Simulation summary

Q: What does DFT-r2SCAN give for Mg₀.₇Cu₀.₃ metallic glass (remark: a learned potential made the glass)?
A: The vibrational specific heat (harmonic, T = 100 K) is 0.410 kJ/(kg K), the vibrational specific heat (harmonic, T = 150 K) is 0.531 kJ/(kg K), the vibrational specific heat (harmonic, T = 200 K) is 0.592 kJ/(kg K), the vibrational specific heat (harmonic, T = 250 K) is 0.624 kJ/(kg K), the vibrational specific heat (harmonic, T = 300 K) is 0.643 kJ/(kg K) and the vibrational specific heat (harmonic, T = 400 K) is 0.664 kJ/(kg K).